crystal  case  method  remark  ¹⁷O quadrupolar coupling constant C_Q [MHz]
amorphous Ga-Zn oxide (Ga:Zn = 1:1)  O atom (bonded to 1 Ga and 3 Zn at 1.85 to 2.07 Å), defect-free, quenched sample 8  HSE06 on r2SCAN geometries  such values missed their lab check; a learned potential made the glass  2.66
amorphous gallium zinc oxide with an atomic Ga:Zn ratio of 1:2  O atom (bonded to 1 Ga and 3 Zn at 1.87 to 2.05 Å), quenched, defect-free, sample ID 5  HSE06 on r2SCAN geometries  such values missed their lab check; a learned potential made the glass  -3.30